First-principles data

| compound | space group | method | result |
|---|---|---|---|
| tetragonal La₂CoZnSb | P4/mmm, tetragonal | r2SCAN+rVV10 | electrons per atom (filled shells, Zn 3d) 10; band centre from the Fermi level (filled shells, Zn 3d) -6.84 eV; electrons per atom (filled shells, Sb 5s) 1.6; band centre from the Fermi level (filled shells, Sb 5s) -8.86 eV; electrons per atom (filled shells, Sb 5p) 3.9; band centre from the Fermi level (filled shells, Sb 5p) -1.97 eV |
| orthorhombic MnRh₂IrO₈ | Cmmm, orthorhombic | r2SCAN+U | electrons per atom (filled shells, O 2p) 4.8; band centre from the Fermi level (filled shells, O 2p) -4.71 eV |
| orthorhombic MnPd₃Au₂ | Cmmm, orthorhombic | DFT-r2SCAN | electrons per atom (filled shells, Mn 3d) 5.4; band centre from the Fermi level (filled shells, Mn 3d) -3.13 eV; electrons per atom (filled shells, Pd 4d) 9.4; band centre from the Fermi level (filled shells, Pd 4d) -2.41 eV; electrons per atom (filled shells, Au 5d) 9.7; band centre from the Fermi level (filled shells, Au 5d) -4.31 eV |
| triclinic Li₇Nb₁₂O₂₄ | P-1, triclinic | DFT-r2SCAN | electrons per atom (filled shells, Nb 4d) 3.2; band centre from the Fermi level (filled shells, Nb 4d) -3.76 eV; electrons per atom (filled shells, O 2p) 4.9; band centre from the Fermi level (filled shells, O 2p) -4.92 eV |
| monoclinic C₃H₁₀NBr | P2₁/m, monoclinic | r2SCAN+rVV10 | electrons per atom (filled shells, C 2p) 3.1; band centre from the valence band top (filled shells, C 2p) -5.08 eV; electrons per atom (filled shells, H 1s) 0.6; band centre from the valence band top (filled shells, H 1s) -5.27 eV; electrons per atom (filled shells, N 2p) 2.9; band centre from the valence band top (filled shells, N 2p) -6.69 eV |
| rhombohedral SrCeP₂ | R-3m, rhombohedral | r2SCAN+rVV10 | electrons per atom (filled shells, Ce 5d) 2.3; electrons per atom (filled shells, Ce 4f) 1.0; band centre from the valence band top (filled shells, Ce 4f) -0.46 eV; electrons per atom (filled shells, P 3p) 4.1; band centre from the valence band top (filled shells, P 3p) -1.14 eV |
| monoclinic GaAsO₃ | Cm, monoclinic | DFT-r2SCAN | electrons per atom (filled shells, Ga 4s) 0.5; band centre from the valence band top (filled shells, Ga 4s) -6.15 eV; electrons per atom (filled shells, Ga 4p) 0.8; band centre from the valence band top (filled shells, Ga 4p) -4.01 eV; electrons per atom (filled shells, As 4s) 1.4; band centre from the valence band top (filled shells, As 4s) -6.59 eV |
| orthorhombic YFe₂CmO₆ | Pmc2₁, orthorhombic | r2SCAN+U | electrons per atom (filled shells, Cm 5f) 7.1; band centre from the valence band top (filled shells, Cm 5f) -0.77 eV; electrons per atom (filled shells, O 2p) 5.0; band centre from the valence band top (filled shells, O 2p) -2.66 eV |